Computed values

We ran WC on W3Sn (Pm-3n, no. 223) and found that its formation enthalpy is 0.3 eV/atom.